{"formula": "KRbSn2O3", "sg": "R-3m", "xc": "DFT (r2SCAN)", "remark": "doubtful: the cell and its end members may not have kept one structure", "excess enthalpy over a mechanical mixture of R-3m Rb2Sn2O3 and R-3m K2Sn2O3 [meV atom⁻¹]": 1.647}